DFT results

Within r²SCAN+rVV10 with HSE06 band edges, Zn on the Cd site in ordered Cd0.5Zn0.5Se (No. 115) (in the growth that favours it most) is found to have a formation energy (charge 0, Fermi level at VBM) of 0.00 eV.

Within r²SCAN with HSE06 band edges, a substitutional B impurity at the C site in Al2CS (No. 122) (in the growth that favours it most) is found to have a formation energy (charge +3, Fermi level at VBM) of 1.66 eV, a formation energy (charge +2, Fermi level at VBM) of 1.06 eV, a formation energy (charge +1, Fermi level at VBM) of 1.20 eV, a formation energy (charge 0, Fermi level at VBM) of 2.02 eV and a formation energy (charge -1, Fermi level at VBM) of 3.65 eV.

Sb on the S site in stibnite antimony trisulfide (No. 62) (site 4c at 0.38 0.25 0.56, in the growth that favours it most) was studied in r²SCAN+rVV10 with HSE06 band edges, where its formation energy (charge +3, Fermi level at VBM) equals -1.42 eV, its formation energy (charge +2, Fermi level at VBM) equals -0.23 eV, its formation energy (charge +1, Fermi level at VBM) equals -0.06 eV, its formation energy (charge 0, Fermi level at VBM) equals 1.15 eV and its formation energy (charge -1, Fermi level at VBM) equals 1.99 eV.

Within r²SCAN with HSE06 band edges, the Zr vacancy in Ruddlesden–Popper Ba3Zr2O7 (in the growth that favours it most) (remark: further charges may be stable) is found to have a formation energy (charge 0, Fermi level at VBM) of 5.58 eV, a formation energy (charge -1, Fermi level at VBM) of 7.10 eV, a formation energy (charge -2, Fermi level at VBM) of 8.59 eV, a formation energy (charge -3, Fermi level at VBM) of 9.75 eV and a formation energy (charge -4, Fermi level at VBM) of 11.70 eV.

Within r²SCAN with HSE06 band edges, a substitutional Si impurity at the Al site in ScAl3C3 (No. 194) (site 2c at 1/3 2/3 0.25, in the growth that favours it most) (remark: further charges may be stable) is found to have a formation energy (charge +1, Fermi level at VBM) of -0.56 eV and a formation energy (charge 0, Fermi level at VBM) of 0.18 eV.

Within r²SCAN with HSE06 band edges, a substitutional Zn impurity at the Sc site in cubic scandium oxide (site 8a at 0 0 0, in the growth that favours it most) is found to have a formation energy (charge +2, Fermi level at VBM) of 1.27 eV, a formation energy (charge 0, Fermi level at VBM) of 1.95 eV and a formation energy (charge -1, Fermi level at VBM) of 3.18 eV.

N on S's site in Y2S3 (Pnma) (site 4c at 0.12 0.25 0.94, in the growth that favours it most) was studied in r²SCAN with HSE06 band edges, where its formation energy (charge +1, Fermi level at VBM) equals 1.07 eV and its formation energy (charge -1, Fermi level at VBM) equals 2.93 eV.

F on O's site in BiSnSbO6 (P312) (in the growth that favours it most) was studied in r²SCAN with HSE06 band edges, where its formation energy (charge +1, Fermi level at VBM) equals -1.32 eV and its formation energy (charge -1, Fermi level at VBM) equals 4.08 eV.